Computed values

r2SCAN+rVV10 gives the reaction In-O + H2S → In-SH + H-O of one molecule with one In-O bond in In2O3 (amorphous) (at one 2.32 Å bond picked for a low product, with the attacked In bonded to 5 O, and the leaving O to 4 In at angles of 90°, 105° and 135° to the bond, in the product) (remark: a learned potential made the glass; other bonds change too; the molecule falls apart with no barrier) a QTAIM charge of the attacked In center of 1.86 e, a partial charge (Bader) on the leaving O of -1.32 e, a net Bader charge on the reacting molecule's S of -0.59 e and a Bader effective charge of the H atom that undergoes transfer of 0.65 e.